First-principles data

Calculations on the gas-phase electron-impact dissociative ionization e + SnClBr2 → SnBr2⁺ + Cl + 2e with PBE0-D3(BJ)//ωB97X-D3(BJ) (remark: not checked against measurements) yield a thermodynamic threshold (T = 0 K) of 11.39 eV.
Calculations on SiGe (F-43m) with B on 6.25% of the Ge sites (1.5×10²¹ cm⁻³) (ordered alloy, periodic array of neutral dopants, at the undoped r2SCAN lattice, no spin-orbit coupling) with r2SCAN meta-GGA (remark: the same calculation in HSE06 missed its lab check) yield a calculated band gap change of the undoped host at the same hole concentration in a jellium background of 0.032 eV, an optical effective mass m*_opt of the dopant-free host with as many holes and a uniform neutralizing background of 0.349 mₑ and an unscreened plasma energy of the undoped host at the same hole concentration with a jellium background of 2.41 eV.
Calculations on AlH(CH3)Br* decomposition to AlHBr* + CH3* on an Al-terminated γ-TiAl(110) slab with r2SCAN+rVV10//rev-vdW-DF2 (remark: the same calculation in rev-vdW-DF2 missed its lab check; the slab's lower magnetic state isn't used; the top lies below the separated reactants or products) yield a barrier height from the adsorbed reactant to the transition state of 0.41 eV and an Ea,app (from the gas-phase reactant) of -1.63 eV.
Calculations on a freestanding (011)-oriented nonpolar Pbcn Hf0.5Zr0.5O2 thin film with a thickness of 5 cation layers (indexed on a 4.9 × 5.7 × 5.2 Å cell, Hf and Zr in alternate planes, bare) with r2SCAN+rVV10 (remark: the same calculation in HSE06 missed its lab check; it may have no barrier to the lower form; only metastable; the k-mesh can miss a band edge) yield a bulk-referenced ionization potential on the side with the higher vacuum level of 6.95 eV and a bulk-based ionization potential (IP) of the surface with lower E_vac of 6.66 eV.
Calculations on an O atom (bonded to 1 In and 2 Ga at 1.79 to 2.04 Å) in a-In–Ga–Zn–O with cation ratio In:Ga:Zn = 1:3:2 (defect-free, quenched sample 5) with LAK on r2SCAN geometries (remark: such values missed their lab check; a learned potential made the glass) yield a C_Q (e²qQ/h) of ¹⁷O of 3.95 MHz.
Calculations on an O atom (bonded to 2 In and 1 Ga; 3.64 Å from the defect) at an O vacancy holding two H (charge +2; as one H on metal and a hydroxyl; the missing O was bonded to 3 In and 1 Ga; nearest metals In at 2.1 Å, Ga at 2.1 Å, In at 2.4 Å, In at 2.6 Å and In at 3.3 Å) in In-Ga-O in the amorphous phase (In:Ga at. ratio 2:1) with LAK on r2SCAN geometries (remark: such values missed their lab check; a learned potential made the glass) yield a C_Q (e²qQ/h) of ¹⁷O of 4.77 MHz.
Calculations on the reaction Ta(N(CH3)2)2(NH3)* → Ta(HN(CH3)2)(N(CH3)2)(NH2)* on N-terminated ε-TaN(10-11) with RPBE//rev-vdW-DF2 (remark: this method puts whole depositions too far uphill) yield a reaction energy with each species adsorbed separately of -0.22 eV.
Calculations on a Ga atom (neighbours O at 1.79, 1.83, 1.92 and 1.93 Å; nearest metal Zn at 2.93 Å; 2.41 Å from the defect) at interstitial H (charge +1; as a hydroxyl; nearest metals Ga at 2.4 Å, Zn at 2.5 Å, Zn at 2.6 Å, Ga at 2.8 Å and Zn at 3.1 Å) in Ga-Zn-O in the amorphous phase (Ga:Zn at. ratio 1:2) with HSE06 ΔSCF on r2SCAN geometries (remark: not checked against measurements; a learned potential made the glass; without the cell's charged background, about 0.2 eV higher per unit of positive charge) yield a core-electron binding energy shift ΔCEBE of Ga 2p from the Ga mean in the defect-free film of 0.46 eV.
Calculations on gaseous IrCl(CO)2 (name: dicarbonylchloroiridium) with ωB97M-V//ωB97X-D3(BJ) (remark: not checked against measurements) yield a VIE of 9.50 eV, an adiabatic ionisation energy of 9.26 eV, an EA_vert of 1.56 eV, an adiabatic electron affinity EA_ad of 2.02 eV and a negative-ion vertical detachment energy of 2.56 eV.
Calculations on the gas-phase reaction ZrCl3(OSiH3) → ZrCl3 + OSiH3 with ωB97M(2)//PBE0-D3(BJ) (remark: not checked against measurements) yield a reaction enthalpy for bond cleavage at 298 K of 555.6 kJ/mol.
With r2SCAN meta-GGA, we obtain for N occupying the oxygen site in amorphous 5:1:3 In-Ga-Zn oxide (at an O site originally bonded to Zn at 1.91 Å, Zn at 1.99 Å, In at 2.25 Å) (remark: a learned potential made the glass; not checked against measurements, and a related check on crystals missed; a single hole may be bound too weakly; one site in one model) a (0/+1) level's depth below the conduction band minimum of 0.22 eV, a (-1/0) level's depth below the conduction band minimum of 0.35 eV, a (0/+1) level relative to the valence band maximum of 0.62 eV and a (-1/0) level relative to the valence band maximum of 0.49 eV.
With HSE06-D3(BJ)//r2SCAN+rVV10, we obtain for the reaction O-Hf(C5H5)(NMe2)2* + MeOH → O-Hf(C5H5)(NMe2)(OMe)* + HNMe2 (co-reactant's ligand exchange; following O-H* + HfCp(NMe2)3 → O-Hf(C5H5)(NMe2)2* + HNMe2; the grafted Hf is bonded to one O of the surface) on α-cristobalite SiO2(101) with 4.9 single silanols per nm² (1.63 nm² cell) (remark: not checked against measurements) an adsorption energy prior to reaction, negative for binding of -0.82 eV, a reaction energy ΔE, separated reactants → separated products of -0.53 eV, an energy of the separated products relative to the separated reactants, at the best site found of -0.75 eV, an energy of the adsorbed products relative to the separated reactants, before desorption of -0.61 eV and a desorption energy of the gaseous product of 0.08 eV.